First-principles data

Li2CaI4 in Pmn21
functional: HSE06
theoretical E_g^dir: 4.32 eV

CdSb2O6 in P63/mcm
functional: r²SCAN
theoretical E_g^dir: 2.49 eV

MnVO3 in Pna21
functional: r2SCAN+U
theoretical E_g^dir: 0.42 eV

orthorhombic strontium zirconium trioxide in Pnma
functional: HSE06
theoretical E_g^dir: 5.34 eV